First-principles data

formula & space group & system & method & remark & result \\
\hline
YPdGe (110) & No. 216 & 11.4 Å film & r2SCAN & doubtful: it includes the strain energy of another functional's geometry & E_surf 1.1 J/m^2 \\
CaFe2P2 & I4/mmm & (101) surface, 7.1 Å film & PBE & doubtful & average nearest-neighbor distance ⟨dNN⟩ 2.324 Å; vertical distance between the film's topmost and bottommost nuclei 6.135 Å; minimum distance between any two atoms 2.144 Å \\